First-principles data

compound	space group	system	lab value	theory	remark	result
tantalum disulfide	-	Br_S in a sheet, +1% in-plane biaxial strain, 1 in 24 substituted	-	DFT (PBEsol)	-	density of states within about 0.4 eV of the Fermi level 0.537 states/eV per atom
ordered In0.5GaAl0.5O3	#146	Pb_In, on 1 of 4 sublattice sites	-	MACE-MPA-0 (machine-learned potential)	-	substitution energy 2.41 eV
akimotoite (magnesium metasilicate)	#148	(0001) surface, 4.6 Å thick film	-	DFT (PBEsol)	doubtful: it includes the strain energy of another functional's geometry	surface energy 1.12 J/m2
Ge2BiSbTe5	Cm	-	-	RPBE	doubtful: it includes the strain energy of another functional's geometry	energy of formation -0.09 eV/atom
1T-tin diselenide	#164	2D form, 5 monolayers	SnSe2 (P-3m1): electron affinity 5.18 eV (n-type)	DFT-LDA	-	electron affinity 5.63 eV
Sr2ZrTiO6	Fm-3m	-	-	DFT-LDA	-	volume 12.6 Å³/atom
HfPtS2Se2	Pm	sheet, 2 layers	-	HSE06@PBE	-	calculated smallest direct gap 1.216 eV
(11-20) Nb2CoCuSn2 surface	#156	4.3 Å thick film	-	r2SCAN meta-GGA	-	work function 4.40 eV
NbWS2Se2	#187	F_S, on 1 of 8 sublattice sites	-	r2SCAN+D3(BJ)	-	lattice constant a 3.290 Å; lattice constant c 12.57 Å; mean distance from the doped site to its 3 nearest neighbours 2.291 Å; change in volume per atom -1.349 %
monoclinic barium bismuthate	#12	N_O (3-fold site), x_N = 16.7%	-	r2SCAN meta-GGA	-	lattice constant a 10.53 Å; lattice constant b 6.122 Å; lattice constant c 6.182 Å; mean distance from the doped site to its 2 nearest neighbours 2.113 Å; change in volume per atom -2.618 %
In2AlP2As	P3m1	(11-20) surface, 8.3 Å film	-	PBEsol+D3	doubtful: it includes the strain energy of another functional's geometry	surface energy 0.87 J/m2
HfMoC	#62	Va_Hf (q = 0), 24-atom supercell, referenced to the pure elements	-	DFT (PBE)	-	defect formation energy 4.12 eV
Ga4Al2SbPAs4	#5	-	-	DFT-LDA	-	mean electron mass 0.06 m_e
HfSi2N4	#6	-	-	DFT-LDA	-	energy of formation -1.43 eV/atom
orthorhombic tridymite (silica)	#20	(1 1 0) surface, 13.2 Å thick film	bulk SiO2 (quartz, P3121): band gap 9.0 eV (approximate)	PBE+D3(BJ)	-	calculated band gap 1.53 eV
(0001) corundum-type indium oxide surface	#167	9.7 Å thick film	In2O3 (Ia-3): electron affinity 4.3 eV	PBE+D3	-	electron affinity 5.11 eV